formula & space group & system & lab value & method & remark & result \\
\hline
Al1 Pd1 Ti1 Zn1 & F-43m & (110) facet, 8.7 Å thick & - & r2SCAN & - & density of electronic states g(E) within roughly 0.2 eV on either side of the Fermi level 0.415 states/eV per atom \\
Cu1 Mo1 Ti2 & P4/mmm & - & - & PBEsol & - & θ$_{D}$ from the mean sound velocity 348.4 K \\
Fe3N2 & Pnma & (001) surface, 5.5 Å film & - & r2SCAN & - & density of electronic states g(E) within roughly 0.2 eV on either side of the Fermi level 0.603 states/eV per atom; spin polarization P close to the Fermi level -21.13 %; largest on-site spin moment 3.151 Bohr magnetons \\
calcium peroxide & Immm & (001) facet, 11.4 Å thick & - & LDA & - & ionization energy 4.08 eV \\
Al3 O6 Y1 & C2/c & - & - & HSE12s & - & calculated direct gap E$_{g}$,dir 6.921 eV \\
Al2 As5 Ga3 In1 P1 & R3 & - & - & r2SCAN & - & optical absorption threshold at 10 per micron 2.460 eV; R at 589 nm 33.23 %; n at 589 nm 3.713; extinction coefficient κ (λ = 589 nm) 0.179; n at 193 nm 1.338; extinction coefficient κ (λ = 193 nm) 2.722 \\
Pt3 S4 Se1 Te1 & - & neutral vacant sulfur site ($\mathrm{Va_{S}}$) (site 2 of 2) in a sheet, supercell size: 36 atoms & - & rev-vdW-DF2 & doubtful & ionization energy 5.16 eV \\
Mo3WPt8 & C2/m & - & - & EAM (force field) & - & aggregate shear-wave velocity V$_{S}$ 1.282 km/s; θ$_{D}$ from the mean sound velocity 173.8 K \\
O8 Si1 Ti3 & P2/m & - & - & LC-ωPBE & - & calculated maximum bandgap in the neighbourhood of the Fermi energy 8.560 eV; calculated E$_{LUMO}$ − E$_{HOMO}$ 8.560 eV \\
Hf4 N2 Zn1 & P2$_{1}$/m & neutral vacant zinc site ($\mathrm{Va_{Zn}}$), 28-atom supercell, referenced to the pure elements & - & MACE-MPA-0 (machine-learned potential) & - & E$_{f}$ 1.21 eV \\
silicon carbide & R3m & atomically thin sheet, 3 layers thick & SiC (phase not stated): ionisation energy 6.5 eV (approximate value) & TASK & doubtful & ionization energy 4.58 eV \\
Al4 Hf1 Ni2 Zn1 & I4/mmm & - & - & r²SCAN+rVV10 & - & density of electronic states g(E) within roughly 0.4 eV on either side of the Fermi level 0.361 states/eV per atom \\
Cu1 O2 Y1 & C2/m & - & - & PBEsol & - & cell volume per atom 15.0 Å³ per atom \\
Ga1 O4 Zn3 & I-42m & neutral zinc-on-gallium antisite defect ($\mathrm{Zn_{Ga}}$), supercell size: 32 atoms & - & HISS & - & density of electronic states g(E) within roughly 0.4 eV on either side of the Fermi level 0.077 states/eV per atom \\
CoAgAl2 & I-4m2 & Mn substituting for Co, 1 in 9 & - & SOGGA & doubtful: it includes the strain energy of another functional's geometry & ΔE$_{sub}$ 0.54 eV \\
Ca2MgCu3As4 & C222 & - & - & HSE06 & - & density of electronic states g(E) within roughly 0.4 eV on either side of the Fermi level 0.084 states/eV per atom \\